Crystal, Symmetry, Method, ΔEf [eV atom⁻¹]
Sc₄Au₄Sn₃Ge, No. 215, DFT (PBEsol), -0.80
ordered Ta₀.₅Nb₁.₅O₅, No. 6, DFT-LDA, -2.89
Cd₄Hg₄TeS₃Se₄, No. 160, DFT (PBEsol), -0.35
ZrGe₂SiO₈, No. 65, DFT (PBEsol), -2.34